Simulation summary

r2SCAN+D3(BJ) run on F (Cmce) finished: volume = 12.8 Å³/atom